Computed values

Formula; Theory; Sc-S distance (centre to ligand) [Å]; Intrinsic atomic orbital charge on the central Sc [e]; Bader charge on the central Sc [e]
gaseous Sc(SH)3; PBE0-D3(BJ); 2.382; 1.22; 1.89